Task: estimate the r2SCAN result for a Zn atom (bonded to 4 O; 2.41 Å from the defect) at interstitial H (charge -1; as H on metal; nearest metals Zn at 1.6 Å, Zn at 1.7 Å, Zn at 2.4 Å, Zn at 2.6 Å and Zn at 3.1 Å) in non-crystalline In-Zn oxide of metal composition In:Zn = 1:5 (remark: such values missed their lab check; a learned potential made the glass; usually not the lowest form at this charge).
Answer: ⁶⁷Zn quadrupole coupling constant (C_Q) 32.6 MHz and η (EFG) 0.42